According to DFT (r2SCAN), MnGa2S4 [I-4] (at 300 K) has a κL along a in a single 100 nm grain of 4.5 W/m·K, a grain-interior phonon thermal conductivity parallel to b at 100 nm grain size of 4.5 W/m·K and a phonon thermal conductivity in the c direction inside one 100 nm grain of 6.8 W/m·K.

According to r2SCAN+rVV10, BaGd2Se4 [Pnma] (calculated at 600 K) has a κL along a in a single 100 nm grain of 0.65 W/m·K, a grain-interior phonon thermal conductivity parallel to b at 100 nm grain size of 1.5 W/m·K and a phonon thermal conductivity in the c direction inside one 100 nm grain of 0.78 W/m·K.

At the r2SCAN+U level, spinel zinc manganese oxide (calculated at 600 K) shows a κL along a in a single 100 nm grain of 7.0 W/m·K, a grain-interior phonon thermal conductivity parallel to b at 100 nm grain size of 7.0 W/m·K and a phonon thermal conductivity in the c direction inside one 100 nm grain of 3.6 W/m·K.

At the r2SCAN+U level, BiVO(PO4) [P-1] (calculated at 300 K) shows a κL along a in a single 100 nm grain of 2.9 W/m·K, a grain-interior phonon thermal conductivity parallel to b at 100 nm grain size of 3.6 W/m·K and a phonon thermal conductivity in the c direction inside one 100 nm grain of 3.2 W/m·K.

According to DFT (r2SCAN), CaGeO3 [C2/c] (at 300 K) has a κL along a in a single 100 nm grain of 3.4 W/m·K, a grain-interior phonon thermal conductivity parallel to b at 100 nm grain size of 2.7 W/m·K and a phonon thermal conductivity in the c direction inside one 100 nm grain of 5.0 W/m·K.

According to DFT (r2SCAN), YAgW2O8 [C2/m] (at 300 K) has a κL along a in a single 100 nm grain of 1.2 W/m·K, a grain-interior phonon thermal conductivity parallel to b at 100 nm grain size of 1.1 W/m·K and a phonon thermal conductivity in the c direction inside one 100 nm grain of 1.2 W/m·K.

At the DFT (r2SCAN) level, strontium metatantalate (SrTa2O6) [C2/m] (calculated at 600 K) shows a κL along a in a single 100 nm grain of 2.2 W/m·K, a grain-interior phonon thermal conductivity parallel to b at 100 nm grain size of 4.3 W/m·K and a phonon thermal conductivity in the c direction inside one 100 nm grain of 1.7 W/m·K.

According to r2SCAN+U, Cu2NiSiO5 [C2/m] (calculated at 300 K) has a κL along a in a single 100 nm grain of 3.4 W/m·K, a grain-interior phonon thermal conductivity parallel to b at 100 nm grain size of 2.8 W/m·K and a phonon thermal conductivity in the c direction inside one 100 nm grain of 4.6 W/m·K.